First-principles data

Task: estimate the r2SCAN+rVV10 result for the reaction MgCp2 → Mg(C5H5)* + C5H5* (dissociative adsorption) on bare monoclinic HfO2(-111) (1.31 nm² cell).
Answer: highest occupied level of the slab (before the step, relative to vacuum) -6.86 eV, lowest unoccupied level of the slab (before the step, relative to vacuum) -2.34 eV and change in the cell's outward dipole (with the products adsorbed, from the surface before the step) -0.06 e Å

Task: estimate the r2SCAN+rVV10 result for the etch step (*Ge)(*Si)(*SiF)SiF + F(g) → (*Ge)(*SiF)SiF2 + *Si• (F• breaking the Si-Si back bond; Ge in place of one of the site's Si neighbours) on Si(100)-2×1 with the dangling bond of every dimer atom saturated by one F (simulation cell of 1.18 nm²) (remark: its k-points omit Γ, so the gap may be too wide).
Answer: highest occupied level of the slab (before the step, relative to vacuum) -6.74 eV, lowest unoccupied level of the slab (before the step, relative to vacuum) -5.31 eV, highest occupied level of the slab (after the step, with any gaseous product gone, relative to vacuum) -6.41 eV and lowest unoccupied level of the slab (after the step, with any gaseous product gone, relative to vacuum) -5.72 eV

Q: What does r2SCAN+rVV10 give for the etch step (*O)3Si(CH3) + HF(g) + H2O(g) → (*O)2SiF(CH3) + *OH + H2O(g) (HF breaking the Si-O back bond, with H2O as the proton's relay) on low-cristobalite SiO2(101) with 4.9 Si–CH3 per square nanometre (simulation cell of 1.63 nm²)?
A: The highest occupied level of the slab (before the step, relative to vacuum) is -7.32 eV, the lowest unoccupied level of the slab (before the step, relative to vacuum) is -0.65 eV, the highest occupied level of the slab (after the step, with any gaseous product gone, relative to vacuum) is -7.22 eV and the lowest unoccupied level of the slab (after the step, with any gaseous product gone, relative to vacuum) is -0.65 eV.

Q: What does r2SCAN+rVV10 give for the etch step (*N)2(*NH)SiH + HF(g) + HF(g) → (*N)2(*NH)SiF + HF(g) + H2(g) (HF replacing H, with a second HF as the proton's relay) on (0001) β-Si3N4 bearing 6.0 Si-H bonds and 6.0 NH groups per nm² (simulation cell of 1.50 nm²)?
A: The highest occupied level of the slab (after the step, with any gaseous product gone, relative to vacuum) is -5.27 eV, the lowest unoccupied level of the slab (after the step, with any gaseous product gone, relative to vacuum) is -0.74 eV and the change in the cell's outward dipole (after the step, with any gaseous product gone, from the surface before the step) is -0.10 e Å.

Task: estimate the r2SCAN+rVV10 result for the etch step (*Ge)(*GeH)2GeF + H2O(g) → (*GeH)2GeF(OH) + *GeH (H2O breaking the Ge-Ge back bond) on Ge(110), with one H on each top Ge atom (1.36 nm² cell) (remark: its k-points omit Γ, so the gap may be too wide).
Answer: highest occupied level of the slab (before the step, relative to vacuum) -5.18 eV and lowest unoccupied level of the slab (before the step, relative to vacuum) -3.05 eV

Task: estimate the r2SCAN+rVV10 result for the reaction O-H* + InMe3 → O-InMe2* + CH4 (first ligand exchange) on 4H-SiC(0001) passivated by one OH per top Si atom (in-plane supercell area of 0.98 nm²) (remark: on the hexagonally stacked one of this polytype's two terraces).
Answer: highest occupied level of the slab (after the step, with any gaseous product gone, relative to vacuum) -5.82 eV, lowest unoccupied level of the slab (after the step, with any gaseous product gone, relative to vacuum) -3.05 eV and change in the cell's outward dipole (after the step, with any gaseous product gone, from the surface before the step) -0.02 e Å

Task: estimate the r2SCAN+rVV10 result for the reaction O-H* + GeH4 → O-GeH3* + H2 (first ligand exchange) on α-Al2O3(0001) hydroxylated to 15.3 bridging OH/nm² (in-plane supercell area of 1.37 nm²).
Answer: highest occupied level of the slab (before the step, relative to vacuum) -5.56 eV, lowest unoccupied level of the slab (before the step, relative to vacuum) -0.60 eV and change in the cell's outward dipole (at the transition state, from the surface before the step) -0.58 e Å

Q: What does r2SCAN+rVV10 give for the reaction GeH3SiH3(g) + H* → SiH3* + GeH4(g) (exchange with a surface group; the molecule's Si atom gives one of its own H atoms to the leaving group, and takes the surface's) at a surface Ge atom next to Si on hydrogen-terminated Si(001)-2×1 surface (in-plane supercell area of 2.36 nm²) (remark: its k-points omit Γ, so the gap may be too wide)?
A: The highest occupied level of the slab (before the step, relative to vacuum) is -5.38 eV, the lowest unoccupied level of the slab (before the step, relative to vacuum) is -3.39 eV and the highest occupied level of the slab (after the step, with any gaseous product gone, relative to vacuum) is -5.37 eV.

Q: What does r2SCAN+rVV10 give for the etch step (*N)(*O)2Si(NH2) + HCl(g) → (*N)(*O)SiCl(NH2) + *OH (HCl breaking the Si-O back bond) on amorphous Si2N2O terminated with 1.7 NH2, 3.4 OH and 3.4 NH groups per nm² (1.18 nm² slab cell, reaction at the Si with starting bonds of 1.63 and 1.64 Å to O and 1.71 and 1.72 Å to N, of which the 1.63 Å one is cleaved) (remark: one patch of a glass that a learned potential made; one site of one small amorphous model; the surface is metastable, as it has a lower form)?
A: The highest occupied level of the slab (before the step, relative to vacuum) is -5.58 eV and the lowest unoccupied level of the slab (before the step, relative to vacuum) is -1.15 eV.

Task: estimate the r2SCAN+rVV10 result for the etch step *Ga + *NH2 + HCl(g) → *Ga-Cl + NH3(g) (HCl turning NH2 into NH3) on GaN(10-10), with one NH2 on each top Ga and one H on each top N (0.99 nm² cell).
Answer: highest occupied level of the slab (before the step, relative to vacuum) -5.09 eV, lowest unoccupied level of the slab (before the step, relative to vacuum) -2.53 eV, highest occupied level of the slab (after the step, with any gaseous product gone, relative to vacuum) -5.49 eV and lowest unoccupied level of the slab (after the step, with any gaseous product gone, relative to vacuum) -2.91 eV